crystal	space group	system	method	result
ordered Hf0.25Ti0.75	P63/mmc, No. 194	-	DFT (r2SCAN)	transport spin polarisation P_t (negative for minority spin) 0.00 %; smallest unscreened plasma frequency for any polarisation direction 3.60 eV; ω_p (maximum over directions) 3.60 eV; ρλ product 13.3 10⁻¹⁶ Ω m²; product of bulk resistivity and mean free path along the most favourable axis 12.1 10⁻¹⁶ Ω m²; ρλ along the worst axis 14.1 10⁻¹⁶ Ω m²
As2Se3	R-3m	carriers: holes	hybrid DFT (HSE06)	smallest principal hole effective mass (HSE06) 0.35 m_0; HSE06-calculated hole mass m_h along the highest-mass direction 0.37 m_0; assured hole density-of-states effective mass (HSE06) 0.54 m_0; valence band complexity factor N_v*K* from HSE06 6.6; assured valence-band Fermi surface complexity factor N_v*K* from HSE06 1.2; smallest HSE06-calculated vertical energy distance from the hole band to the next band near the VB edge 0.34 eV
Ti2Fe2Ir2ZnSi	R-3m, No. 166	-	DFT (PBEsol)	density 11.26 g cm⁻³; energy above the convex hull of competing phases 55 meV atom⁻¹; total density of states (TDOS) at E_F 0.06 per eV per atom
Cu3Ga3Al	P-3m1	-	DFT (PBEsol)	magnetic moment 0.0 μB/atom
Mg2TiS4	Cmmm, No. 65	start: HSE06	G0W0@HSE06	lowest direct QP gap from one-shot GW starting from HSE06 1.78 eV; minimum direct gap minus fundamental gap (G0W0 on HSE06) 0.00 eV
Zr2Co2SnTe	I-42d, No. 122	temperature: 300	r2SCAN+rVV10	largest principal value of the r2SCAN BTE lattice thermal conductivity tensor at room temperature 20.40 W/m·K; isotopically pure average lattice thermal conductivity at room temperature (r2SCAN, BTE) 20.77 W/m·K; four-phonon contribution to the total scattering rate of heat-carrying phonons at room temperature (BTE, r2SCAN) 4.0 %; Λ_50 at room temperature (phonon BTE, r2SCAN) 42.6 nm; aa component of the lattice thermal conductivity tensor at room temperature (BTE with r2SCAN force constants) 20.40 W/m·K; b-axis κ_l at room temperature obtained by solving the BTE with the r²SCAN functional 20.40 W/m·K
Ni3In2S2 shandite	-	spin-orbit: if heavy	DFT (r2SCAN)	phonon-limited resistivity at room temperature along the most conductive direction (r2SCAN, with any spin-orbit correction) 20.24 μΩ-cm; resistivity anisotropy ρ_max/ρ_min (r2SCAN, with any spin-orbit correction) 2.27; Ziman resistivity ρ_e-ph at T = 77 K (r²SCAN plus SOC correction, if any) 3.69 μΩ-cm; r2SCAN phonon-limited temperature coefficient of resistivity α at room temperature with any correction for spin-orbit coupling 0.378 % per K; r2SCAN Drude scattering time τ of electrons at room temperature, including any SOC correction 18.6 fs; ħω_p (r²SCAN) 3.25 eV
LiGaN	P-3m1, No. 164	-	hybrid DFT (HSE06)	calculated direct band gap 2.83 eV; calculated electronic band gap E_g with SOC included 2.24 eV
Th2AsI2	R-3m, No. 166	-	DFT-LDA	density 8.25 g cm⁻³; energy above the convex hull of competing phases -47 meV atom⁻¹; total density of states (TDOS) at E_F 0.43 per eV per atom
Nb8InSb	R-3m, No. 166	(0001) facet	DFT (r2SCAN)	work function φ 4.2 eV
NiAu3O6	C2/c	-	r2SCAN+U	heat of formation -0.4 eV atom⁻¹
K2PrSbS4	C2, No. 5	-	at 0 K, r2SCAN	largest component of the clamped Pockels tensor 18.19 pm/V; maximum clamped electro-optic figure of merit n³r 257.7 pm/V; largest clamped electro-optic figure of merit n³r/ε with ε along the field 15.59 pm/V
YSc6Se8	Fm-3m, No. 225	-	DFT (r2SCAN)	heat of formation -1.9 eV atom⁻¹
Ni4MnO5	R-3m, No. 166	temperature: 300, grain: 20	Boltzmann equation in the hybrid HSE06	average fractional linewidth Γ/ω at room temperature from the HSE06 phonon BTE 2.06 %; coherence fraction κ_C/κ_L at room temperature (HSE06, BTE) 3.64 %
Ba6CoIn2Ta3O18	R-3m, No. 166	-	r2SCAN+rVV10	incompressibility 142 GPa
Cs4Hg3Zn3Ge2Se12	C2, No. 5	-	DFT (r2SCAN)	incompressibility 26 GPa